Computed values

## VOF (Cm, no. 8)
r2SCAN+rVV10 results
ΔHf: -3.00 eV per atom